crystal & symmetry & case & method & remark & result \\
\hline
GaN & - & S_N-F_i, global-minimum configuration found for each charge state & r2SCAN & not checked against measurements & relaxation volume of the defect with charge 0 20.0 Å³; dE_f/dε for biaxial strain in the (001) plane, tension positive, q = 0 -359 meV/%; strain sensitivity of the defect formation energy under [100] uniaxial tensile stress, signed minimum over orientations (q = 0) -127 meV/%; strain derivative of the defect formation energy for uniaxial stress along [100] (tensile strain positive), charge state 0, maximum over defect orientations -110 meV/% \\
4H-SiC & - & Cl_C-P_Si, global-minimum configuration found for each charge state & r2SCAN & not checked against measurements & relaxation volume of the defect with charge 0 12.5 Å³; dE_f/dε for biaxial strain in the (001) plane, tension positive, q = 0 -267 meV/%; strain sensitivity of the defect formation energy under [100] uniaxial tensile stress, signed minimum over orientations (q = 0) -123 meV/%; strain derivative of the defect formation energy for uniaxial stress along [100] (tensile strain positive), charge state 0, maximum over defect orientations -75 meV/% \\
TiC & Fm-3m & F bound to the Ti vacancy, F with 5 Ti and 2 C neighbors, host C shifted to off-lattice positions & r2SCAN & rough, from a coarse k-mesh & Ω_rel -0.6 Å³ \\
monoclinic HfO2 & - & F_O-S_O, global-minimum configuration found for each charge state & DD-r2SCAN & not checked against measurements & charge-state -1 relaxation volume, Fermi level pinned to the valence band edge 15.4 Å³; V_rel (q = -1, E_F = CBM) 14.1 Å³; dΔE_f/dε for (001) in-plane biaxial strain (positive in tension), q = -1, ε_F = 0 at the VBM -150 meV/%; rate of change of formation energy with axial tensile strain, stress applied along [100] only, charge -1, electron chemical potential at the valence band maximum -165 meV/% \\
AlN & - & Ca_Al-Zr_Al, global-minimum configuration found for each charge state & DD-r2SCAN & not checked against measurements & relaxation volume of the defect with charge 0 20.5 Å³; dE_f/dε for biaxial strain in the (001) plane, tension positive, q = 0 -542 meV/%; strain derivative of the defect formation energy under uniaxial tension along [100], charge state 0 -193 meV/% \\
Si & - & Au_Si-O_i, global-minimum configuration found for each charge state & HSE06 & - & charge-state -1 relaxation volume, Fermi level pinned to the valence band edge 13.1 Å³; V_rel (q = -1, E_F = CBM) 16.0 Å³; lower bound over defect orientations of the formation energy change per unit tensile biaxial strain in the (001) plane, charge -1, Fermi level at VBM -141 meV/%; maximum dE_f/dε over defect orientations for biaxial tensile strain in the (001) plane, q = -1, E_F at the VBM -22 meV/%; lowest slope of formation energy vs. tensile strain among defect orientations, uniaxial stress along [110], charge -1, Fermi level at the valence band maximum -130 meV/%; max. dE_f/dε over orientations (uniaxial stress ∥ [110], tensile ε > 0, q = -1, E_F = E_VBM) 35 meV/% \\
α-Al2O3 & - & C_O-Hf_Al, global-minimum configuration found for each charge state & r2SCAN & not checked against measurements & charge-state +1 relaxation volume, Fermi level pinned to the valence band edge 15.0 Å³; V_rel (q = +1, E_F = CBM) 23.0 Å³; dΔE_f/dε for (001) in-plane biaxial strain (positive in tension), q = +1, ε_F = 0 at the VBM -369 meV/%; lowest slope of formation energy vs. tensile strain among defect orientations, uniaxial stress along [100], charge +1, Fermi level at the valence band maximum -144 meV/%; max. dE_f/dε over orientations (uniaxial stress ∥ [100], tensile ε > 0, q = +1, E_F = E_VBM) -118 meV/% \\
cubic BAs & F-43m & interstitial Ge, in the lowest form on its migration path & HSE06 & not checked against measurements & relaxation volume of the defect with charge 0 30.8 Å³ \\
beta-Si3N4 & - & Mg_Si-H_i, global-minimum configuration found for each charge state & HSE06 & not checked against measurements & charge-state -1 relaxation volume, Fermi level pinned to the valence band edge 10.9 Å³; V_rel (q = -1, E_F = CBM) 8.6 Å³; dΔE_f/dε for (001) in-plane biaxial strain (positive in tension), q = -1, ε_F = 0 at the VBM -228 meV/%; lowest slope of formation energy vs. tensile strain among defect orientations, uniaxial stress along [100], charge -1, Fermi level at the valence band maximum -99 meV/%; max. dE_f/dε over orientations (uniaxial stress ∥ [100], tensile ε > 0, q = -1, E_F = E_VBM) -18 meV/% \\
C-type Sc2O3 & - & Co_i, lowest-energy state along the hop path & r2SCAN & not checked against measurements & charge-state +1 relaxation volume, Fermi level pinned to the valence band edge 6.1 Å³; V_rel (q = +1, E_F = CBM) 7.4 Å³ \\
InP & - & Ag_In, global-minimum configuration found for each charge state & DD-r2SCAN & - & relaxation volume of the defect with charge 0 -5.3 Å³; dE_f/dε for biaxial strain in the (001) plane, tension positive, q = 0 21 meV/%; strain sensitivity of the defect formation energy under [110] uniaxial tensile stress, signed minimum over orientations (q = 0) 0 meV/%; strain derivative of the defect formation energy for uniaxial stress along [110] (tensile strain positive), charge state 0, maximum over defect orientations 21 meV/% \\
ZrSi2 & Cmcm & F migration by the interstitial mechanism, at the highest saddle for diffusion within the (010) plane, F next to 2 Si and 1 Zr & r2SCAN & rough, from a coarse k-mesh & Ω_rel 13.0 Å³ \\
hexagonal La2O3 & P-3m1 & Zr on La's site next to a vacancy of O, in its lowest form at each charge & HSE06 & an unsure charge correction; not checked against measurements & charge-state +3 relaxation volume, Fermi level pinned to the valence band edge -1.9 Å³; V_rel (q = +3, E_F = CBM) 0.7 Å³ \\
GaAs & - & Rh_i, global-minimum configuration found for each charge state & r2SCAN & - & charge-state -1 relaxation volume, Fermi level pinned to the valence band edge 11.4 Å³; V_rel (q = -1, E_F = CBM) -6.3 Å³; dΔE_f/dε for (001) in-plane biaxial strain (positive in tension), q = -1, ε_F = 0 at the VBM -59 meV/%; lowest slope of formation energy vs. tensile strain among defect orientations, uniaxial stress along [110], charge -1, Fermi level at the valence band maximum -31 meV/%; max. dE_f/dε over orientations (uniaxial stress ∥ [110], tensile ε > 0, q = -1, E_F = E_VBM) -27 meV/% \\
rhombohedral LaAlO3 & R-3c & Hf_Al-H_i, global-minimum configuration found for each charge state & r2SCAN & rough, as the host's stress is far from linear; not checked against measurements & relaxation volume of the defect with charge 0 20.0 Å³; dE_f/dε for biaxial strain in the (001) plane, tension positive, q = 0 -409 meV/%; strain sensitivity of the defect formation energy under [100] uniaxial tensile stress, signed minimum over orientations (q = 0) -251 meV/%; strain derivative of the defect formation energy for uniaxial stress along [100] (tensile strain positive), charge state 0, maximum over defect orientations 0 meV/% \\
quartz (SiO2) & P3221 & Hf_Si-K_i, global-minimum configuration found for each charge state & HSE06 & depends on the cell's size; not checked against measurements & charge-state +1 relaxation volume, Fermi level pinned to the valence band edge 50.7 Å³; V_rel (q = +1, E_F = CBM) 67.5 Å³; dΔE_f/dε for (001) in-plane biaxial strain (positive in tension), q = +1, ε_F = 0 at the VBM -205 meV/%; lowest slope of formation energy vs. tensile strain among defect orientations, uniaxial stress along [100], charge +1, Fermi level at the valence band maximum -144 meV/%; max. dE_f/dε over orientations (uniaxial stress ∥ [100], tensile ε > 0, q = +1, E_F = E_VBM) -31 meV/% \\